{"compound": "SnPbW2S8", "space_group": "P1", "method": "rVV10", "bulk modulus K [GPa]": 29}
{"compound": "KSrP", "space_group": "R-3m, rhombohedral", "method": "GGA-PBEsol", "bulk modulus K [GPa]": 28}
{"compound": "ZrHfZn", "space_group": "I4mm, tetragonal", "method": "HSE", "bulk modulus K [GPa]": 108}
{"compound": "Sc2Zr2CoNiZn2", "space_group": "I4mm", "method": "PET-OMat-S (machine-learned potential)", "bulk modulus K [GPa]": 97}
{"compound": "Ga2Al2AsSb3", "space_group": "P3m1, trigonal", "method": "GGA-PBEsol", "bulk modulus K [GPa]": 55}
{"compound": "HgCd2S2Se", "space_group": "Imm2, orthorhombic", "method": "DFT-LDA", "bulk modulus K [GPa]": 65}
{"compound": "HfSiC2", "space_group": "P63mc", "method": "GGA-PBEsol", "bulk modulus K [GPa]": 173}
{"compound": "Ag3Al5", "space_group": "Cmm2, orthorhombic", "method": "GGA-PBEsol", "bulk modulus K [GPa]": 99}
{"compound": "fluorite-type MgF2", "space_group": "Fm-3m", "method": "GGA-PBEsol", "bulk modulus K [GPa]": 116, "experimental value": "MgF2 (rutile, P42/mnm): bulk modulus 97.1 GPa (single crystal, 298 K, isothermal, K' fixed at 5.1, X-ray diffraction compression)"}
{"compound": "KAsS2", "space_group": "P-3m1, trigonal", "method": "GGA-PBEsol", "bulk modulus K [GPa]": 50}
{"compound": "La2OTeS", "space_group": "Ima2, orthorhombic", "method": "GGA-PBEsol", "bulk modulus K [GPa]": 71}
{"compound": "Al3GaN4", "space_group": "P-43m, cubic", "method": "r²SCAN", "bulk modulus K [GPa]": 208}